Calculated properties

Li3Ca2Sc3 (Amm2); DFT (LDA) (remark: doubtful: the cell and its end members may not have kept one structure); energy of mixing from Ca5Sc3 and Li5Sc3 in the Cmmm structure: 27.25 meV/atom